Calculated properties

crystal & symmetry & case & theory & remark & result \\
\hline
amorphous Si2N2O with 1.7 NH2, 3.4 OH and 3.4 NH per nm² & - & Zr atom (bonded to 4 Cl, and to 2 N of the surface) of intact adsorbed ZrCl4, coverage 0.85 per nm² & r2SCAN on r2SCAN+rVV10 geometries & one small patch, and a learned potential made the glass; the surface is metastable, as it has a lower form & Bader atomic charge q(Zr) in the electronic ground state 2.42 e; q_Bader(Zr) with the core hole (hole charge included) 2.35 e; number of electrons gained by the adsorbate on core-hole formation from Bader analysis, which overestimates the charge transfer 0.24 \\
outward diffusion of oxygen at the ferromagnetic Co(0001) surface & - & initial state: most stable site 2.15–4.3 Å deep, final state: most stable subsurface site down to 2.15 Å, moving atom: the most weakly adsorbed of 2 O per cell (4.2 nm⁻²), others remain adsorbed & RPBE + harmonic transition-state theory on rescaled rev-vdW-DF2 geometries and vibrations & not checked against measurements; a lower route may have been missed & log10 k (k in s⁻¹) at 200 °C -1.0; log10 k (k in s⁻¹) at 300 °C 1.4; log10 k (k in s⁻¹) at 400 °C 3.1 \\
RuOF4 + SiHCl3 → RuO(SiCl3)F3 + HF (silylation, gas phase) & - & - & r2SCAN-D4//ωB97X-D3(BJ) & not checked against measurements; a species has a lower, rearranged form & enthalpy change of the reaction at 298 K -62.8 kJ mol⁻¹ \\
amorphous indium zinc oxide with an atomic In:Zn ratio of 1:2 & - & O atom (bonded to 2 In and 2 Zn; 2.98 Å from the defect) at interstitial H (charge -1; as H on metal; nearest metals In at 1.9 Å, Zn at 2.0 Å, In at 2.2 Å, In at 3.2 Å and In at 3.2 Å) & HSE06 on r2SCAN geometries & such values missed their lab check; a learned potential made the glass; usually not the lowest form at this charge & ¹⁷O NMR quadrupolar coupling parameter C_Q 2.14 MHz \\
WSi2 & I4/mmm & interstitial B next to a vacancy of W, in a hole beside the vacant site & PBEsol & not checked against measurements & formation energy relative to that of off-center B on W's site -0.32 eV; formation energy relative to the most stable B site in the extreme W-rich limit, where a native defect has zero formation energy 7.47 eV; formation energy relative to the most stable B site in the extreme Si-rich limit, where a native defect has zero formation energy 0.00 eV; formation energy above that of the most favorable B site, for chemical potentials at the middle of their allowed range 3.53 eV \\
surface reaction MoO2Br2* + SiCl3* ⟶ MoO2Br* + SiBrCl3* on the Si-terminated Mo5Si3(110) slab & - & - & RPBE//rev-vdW-DF2 & this method puts whole depositions too far uphill & ΔE_rxn (species adsorbed separately) 0.26 eV \\
amorphous In-Ga-Zn oxide (In:Ga:Zn = 2:1:1) & - & O atom (bonded to 1 In, 1 Ga and 1 Zn at 1.83 to 2.25 Å), defect-free, quenched sample 8 & r2SCAN & such values missed their lab check; a learned potential made the glass & ¹⁷O NMR quadrupolar coupling parameter C_Q 5.11 MHz; ηQ 0.71 \\
NF3 on θ = 0.5 ML O (threefold hollows, 2×1) on W(110) & - & coverage 0.88 per nm², reacted: split into N (on W) and 3 × F (on W), 3 F-N bonds opened & r2SCAN+rVV10 & not checked against measurements; other products may be lower & reactive adsorption energy relative to the gas-phase molecule (negative = exothermic) -10.64 eV \\